At the rev-vdW-DF2 level, the band of the O-H stretch of weakly hydrogen-bonded OH bonded to Si (the higher in wavenumber of 2 such; one mode per cell) at the reacting site before the step O-SiMe3* + AlMe2(OiPr) → O-AlMe(OiPr)* + SiMe4 (earlier: SiMe3(NMe2) binds at O-H and loses NMe2 as HNMe2) on (101) surface of α-cristobalite SiO2 with 4.9 Q³ silanols/nm² (A_cell = 1.6 nm²) (remark: not checked against measurements) shows a surface-normal component of the infrared intensity per cell of 1.2 km/mol.